Task: estimate the hybrid DFT (HSE06) result for rhombohedral Cd2Pb5Se2Te5 in R3m.
Answer: calculated Eg (direct) 1.085 eV

Q: What does MS1 give for monoclinic CdO5Te2 in C2/c?
A: The formation enthalpy is -1.13 eV per atom.

Task: estimate the DFT (PBEsol) result for hexagonal TeZr in P63mc.
Answer: relative total energy (P-6m2 phase taken as zero) 608.9 meV atom⁻¹

Task: estimate the r²SCAN+D3(BJ) result for triclinic C10H6Cl2N2S2 in P-1 (at 2 GPa).
Answer: lattice parameter a 5.871 Å, b 6.952 Å, cell length c 12.25 Å, ρ 1.973 g/cc, mean nearest-neighbour (NN) spacing 1.300 Å and minimum first-shell distance around N 1.294 Å